{"formula": "Ru diffusion along the Σ9 (221)[1-10] symmetric tilt grain boundary in fcc Rh", "xc": "GGA-PBEsol", "remark": "the same calculation in r2SCAN missed its lab check", "sum of migration energy along [1-10] and any defect formation energy [eV]": 2.63, "sum of migration energy along [11-4] and any defect formation energy [eV]": 2.63}
{"formula": "Ta migration along the hcp Ru (20-21)[1-210] symmetric tilt GB", "xc": "GGA-PBEsol", "remark": "the same calculation in r2SCAN missed its lab check", "sum of migration energy along [1-210] and any defect formation energy [eV]": 3.57, "sum of migration energy along [10-1-4] and any defect formation energy [eV]": 4.85, "minimum activation energy over directions, referenced to bulk diffusion [eV]": -1.79, "activation enthalpy of s·δ·D_gb relative to volume diffusion, lowest-energy direction [eV]": -2.36}